formula  space group  system  theory  ionisation energy [eV]
(112̄0) GeSi₂ surface  P3m1, #156  H-terminated 5.9 Å slab  DFT-PBE  4.58